DFT results

formula, system, theory, remark, N 1s binding energy shift with respect to N bound to 2 C and one Si in gaseous tris(dimethylamino)silane after addition of the adsorbate-free substrate's work function [eV]
bare NiAl(110), "N atom (bonded to 2 C and Si, and to Al of the surface; one of 2 alike) of intact adsorbed SiH(NMe2)3, coverage 1.08 per nm²", RPBE ΔSCF on r2SCAN+rVV10 geometries, "not checked against measurements; at best metastable, as a reacted form is lower; the hole is probably overscreened in this small cell", 0.79